Computed values

compound, space group, case, method, remark, result
orthorhombic Ta5WMo6, Immm, "neutral W on the Ta site (site 3 of 3), 24-atom host supercell", r²SCAN, -, density of states within about 0.4 eV of the Fermi level 0.545 states/eV per atom
NbW, -, "(010)-cut slab, around 11 Å thick, {100} surface in the parent cubic setting, substitutional Mo on the outermost W sites", PBEsol, -, density of states within about 0.2 eV of the Fermi level 0.887 states/eV per atom
orthorhombic Hf5ZrC3N3, Amm2, "neutral Zr on the Hf site (next to 4 C and 2 N), pure-element reservoirs, 24-atom supercell", HSE06, doubtful: it includes the strain energy of another functional's geometry, defect formation energy 0.0 eV
cubic Cs2KIrF6, Fm-3m, -, HISS, -, computed smallest direct gap 5.935 eV
Ir2InGa, P4/mmm, -, r²SCAN, -, energy of formation -0.3 eV/atom
rhombohedral Mg2CdHg4Te7, R3m, -, HSE06, -, computed widest gap near the Fermi level 0.581 eV; computed gap between filled and empty levels 0.581 eV
NbRuP, Pnma, "(010) surface, 7.4 Å film", HSE06, -, work function 4.4 eV
monoclinic Sn3SiGe4, Cm, -, r²SCAN, -, lattice constant a 7.327 Å; lattice constant b 4.231 Å; lattice constant c 27.90 Å
rhombohedral MgZr3Rh4 (11-20), R-3m, 11.4 Å thin film, HSE03, -, density of states within about 0.2 eV of the Fermi level 0.419 states/eV per atom
orthorhombic MnWO4, Cmcm, "neutral O monovacancy (3-fold site), 36-atom host supercell", HSE06, not the ground state, largest shift of a host atom 0.135 Å
monoclinic Mg2Cd2S3Se (010), Cm, 4.1 Å thin film, HSE06, -, computed smallest direct gap 3.738 eV
MgCd3Zn2Se6, P3m1, -, optB88-vdW, -, computed widest gap near the Fermi level 0.730 eV; computed gap between filled and empty levels 0.730 eV
Zn3SSeTe, Imm2, -, HSEsol, -, computed band gap 1.9 eV
tetragonal TaPt2 (110), I4/mmm, 11.9 Å thin film, HSE06, -, work function 5.0 eV
tetragonal KAgSe (100), P4/nmm, 17.8 Å thin film, PBEsol+D3(BJ), -, electron affinity 2.9 eV
BaMoWO6, P312, -, OFR2, doubtful: it includes the strain energy of another functional's geometry, energy of mixing from BaW2O6 and BaMo2O6 in the C2/m structure 57.02 meV/atom
NaCl-type NdN (110), -, 5.3 Å thin film, PBEsol, -, density of states within about 0.2 eV of the Fermi level 2.397 states/eV per atom; spin polarisation near the Fermi level 99.92 %; largest spin moment on one atom 3.116 μB
stannite-type Cu2ZnSiTe4, -, "C on the Si site, 1 out of 5", PBEsol, -, substitution energy 3.4 eV
monoclinic Ti2ZrMoSe3S5, Cm, -, r2SCAN+rVV10, -, energy of formation -1.3 eV/atom
Ta4Rh, I4/m, "(110) surface, 10.1 Å film", r²SCAN, -, computed band gap 0.0 eV
triclinic Hf5ZrTi2N4, P1, "B on the N site (next to 3 Hf, 2 Ti and 1 Zr), 1 out of 12", WC, -, density of states within about 0.4 eV of the Fermi level 0.486 states/eV per atom
monoclinic Ca2MnWO6, P21/c, "Nb on the W site, 1 out of 4", r2SCAN+rVV10, not the ground state, net spin moment of the cell 19 μB; largest spin moment on one atom 4.175 μB
orthorhombic CaPtH4 (100), Immm, 7.7 Å thin film, TM, -, ionization energy 5.6 eV
half-Heusler TaCoSn, F-43m, "P on the Sn site, 1 out of 8", optPBE-vdW, -, computed widest gap near the Fermi level 0.896 eV; computed gap between filled and empty levels 0.000 eV
WMoSTe3, P21/m, -, rev-vdW-DF2, -, onset of strong absorption (10 per μm) 1.367 eV; reflectance at 589 nm 47.46 %; refractive index at 589 nm 4.647; extinction coefficient at 589 nm 1.868; refractive index at 193 nm 1.565; extinction coefficient at 193 nm 1.909
tetragonal Pd4Au3Al (100), I4/mmm, 8.2 Å thin film, PBEsol, doubtful, density of states within about 0.2 eV of the Fermi level 0.312 states/eV per atom
monoclinic Rb2ZrCl4Br2, C2/m, "Y on the Zr site, 1 out of 4", r²SCAN, doubtful, net spin moment of the cell 0.991 μB
tetragonal Sr4Mg5La (101), P4/mmm, 12.0 Å thin film, HSE06, -, work function 2.9 eV
ZrIr2Zn, Fm-3m, "Ru substituting for Ir, 1 in 16", HSE06, -, substitution energy 0.3 eV
MgYRh, Pnma, "(010) surface, 8.1 Å film", TM, doubtful, density of states within about 0.2 eV of the Fermi level 0.573 states/eV per atom
Ba2Ir2BSn2, C2/m, -, OFR2, -, density of states within about 0.4 eV of the Fermi level 0.416 states/eV per atom
monoclinic CaLaAgSe3, P21/m, -, PBEsol, -, elastic Debye temperature 213.5 K